First-principles data

| Compound | Method | Shortest Ta–N bond length between adsorbate and surface [Å] | Nearest-neighbor distance from adsorbate Ta to surface Ta [Å] | Shortest Cl–Ta bond length between adsorbate and surface [Å] | Shortest N–Ta bond length between adsorbate and surface [Å] | d(Ta–C) in the adsorbate [Å] | Longest intra-adsorbate C-H bond length [Å] |
|---|---|---|---|---|---|---|---|
| Ta(CH3)NCl2 adsorbate on an ε-TaN(10-11) slab with N termination | rev-vdW-DF2 | 2.01 | 2.92 | 2.55 | 2.10 | 2.19 | 1.11 |